Calculations on Cu2As2ClF9 in P1, triclinic (intermediate defect pair) with rVV10 (remark: not the ground state) yield a total magnetization of the cell of 4 μB and a maximum local spin moment of 0.724 μB.

Calculations on the (010) face of Cs2Cu2SSe in Amm2, orthorhombic (8.0 Å thick) with PBEsol yield an electron affinity χ of 2.50 eV.